Calculated properties

Compound & Functional & Remark & Segregation energy from its most stable site in bulk Mo (negative if bound) [eV] \\
\hline
O diffusion along the Σ3 (110) twist grain boundary in bcc Mo & RPBE & the same calculation in r2SCAN missed its lab check & -1.37 \\